Calculated properties

At the r2SCAN+rVV10 level, tetragonal RuLa₃₂Te₂₃ (I-4, #82) shows a calculated band gap Eg of 0.0 eV.
According to r2SCAN, cubic double perovskite TaAlSr₂O₆ (100) has a surface formation energy of 1.4 J m-2.
According to r2SCAN, orthorhombic Hf₂LuO₄N (023) (Cmcm, #63) has a surface formation energy of 1.4 J m-2.
At the r2SCAN+rVV10 level, monoclinic Al₆Zn₃CrW₂ (P2₁/m, #11) shows a crystal density of 7.46 g/cm^3, an energy relative to competing phases of 40 meV atom⁻¹, a cohesive energy per atom of 4.12 eV per atom and a DOS at the Fermi level of 0.21 per eV per atom.
According to r2SCAN, LaPd2 (I4/mmm) has a K0 of 88 GPa.
According to r2SCAN, β-InI₃O₉ (without spin polarization) has an E_form of -0.6 eV per atom.
According to r2SCAN, hexagonal Fe₄NdB (P6/mmm, #191) has a crystal density of 7.66 g/cm^3, an energy relative to competing phases of 62 meV atom⁻¹ and a DOS at the Fermi level of 0.52 per eV per atom.
According to r2SCAN, monoclinic In₄HgGe₄Si₅As₆ (Cc, #9) has an Eb (hydrogenic donor) of 2.0 meV, an effective donor Bohr radius aD of 206.5 Å and a static relative permittivity εr screening a point charge of 17.6.